Calculated properties

IO2F (Cc, #9) by rVV10 -> mean separation ⟨d⟩ between iodine and its 4 closest neighbors 1.980 angstrom
K2Ca2IBr5 (P1, #1) by HSE06 -> mean separation ⟨d⟩ between iodine and its 4 closest neighbors 3.319 angstrom